DFT results

InGa3N2As2 in Cm; DFT (r2SCAN); min. internuclear distance 1.968 Å
monoclinic YHf<sub>5</sub>N<sub>6</sub> in C2/m, no. 12; DFT (r2SCAN); min. internuclear distance 2.223 Å
ZrWMoN2 in Cc; DFT (r2SCAN); min. internuclear distance 2.069 Å
monoclinic CsO<sub>3</sub> (cesium ozonide) in P2<sub>1</sub>/c, no. 14; DFT (PBEsol); min. internuclear distance 1.343 Å
monoclinic AgCuIn<sub>2</sub>Se<sub>2</sub>Te<sub>2</sub> in C2, no. 5; hybrid DFT (HSE06); min. internuclear distance 2.487 Å
monoclinic CaMn<sub>2</sub>Bi<sub>2</sub> in P2<sub>1</sub>/m, no. 11; DFT (PBEsol) (remark: not the ground state); min. internuclear distance 2.687 Å
V5Ru2 in C2/m; DFT (r2SCAN); min. internuclear distance 2.558 Å
monoclinic In<sub>3</sub>BiSe in P2<sub>1</sub>/m, no. 11; DFT (PBEsol); min. internuclear distance 2.798 Å
monoclinic Ti<sub>8</sub>N<sub>3</sub>O<sub>2</sub> in C2/m, no. 12; DFT (PBEsol); min. internuclear distance 2.052 Å
GaAl2Sb3 in Cc; hybrid DFT (HSE06); min. internuclear distance 2.660 Å
beta-diantimony tetroxide in C2/c, no. 15; DFT (PBEsol); min. internuclear distance 1.990 Å
monoclinic TiGeN<sub>2</sub>O in Cc, no. 9; hybrid DFT (HSE06); min. internuclear distance 1.760 Å
monoclinic Pd<sub>8</sub>AuSn<sub>2</sub> in C2/m, no. 12; DFT (r2SCAN); min. internuclear distance 2.639 Å
monoclinic Hf<sub>2</sub>Zr<sub>2</sub>VN<sub>5</sub> in C2/m, no. 12; DFT (r2SCAN); min. internuclear distance 2.145 Å
monoclinic AuSn<sub>2</sub> in C2/c, no. 15; DFT (r2SCAN); min. internuclear distance 2.790 Å
monoclinic BaAg<sub>2</sub>SnS<sub>2</sub>Se<sub>2</sub> in C2, no. 5; hybrid DFT (HSE06); min. internuclear distance 2.404 Å
PbZrO3 in P21/c; hybrid DFT (HSE06); min. internuclear distance 2.023 Å
monoclinic Pt<sub>5</sub>Al in C2/m, no. 12; DFT (r2SCAN); min. internuclear distance 2.625 Å
monoclinic Zr<sub>2</sub>RhNi<sub>6</sub> in C2/m, no. 12; DFT (r2SCAN); min. internuclear distance 2.314 Å
monoclinic FeCo<sub>3</sub>Ni<sub>2</sub> in C2/m, no. 12; DFT (PBEsol); min. internuclear distance 2.443 Å
monoclinic CuIn<sub>2</sub>Sn<sub>2</sub> in C2/c, no. 15; DFT (PBEsol); min. internuclear distance 2.692 Å
M'-type gadolinium tantalate; DFT (PBEsol); min. internuclear distance 1.871 Å
TiNiCu2 in P21/m; DFT (r2SCAN); min. internuclear distance 2.411 Å
Sr8RhAu2 in C2/m; DFT (r2SCAN); min. internuclear distance 2.907 Å